[PBEsol] triclinic BrCl₃CoCu (#1) (remark: doubtful): spin polarization near the Fermi level = -48.08 %
[HSE06+D3(BJ)] ZrSSe (Pmn21), Te substituting for S (site 2 of 2), 25% Te: calculated energy gap between occupied and unoccupied states = 0.155 eV